Q: What does HSE06 give for nantokite (CuCl)?
A: The calculated direct gap E_g^dir is 2.41 eV.
In the lab, it shows a band gap of 3.4 eV (0 K).

Task: estimate the HSE06 result for NaBa(CO3)F (P-6m2).
Answer: calculated direct gap E_g^dir 5.39 eV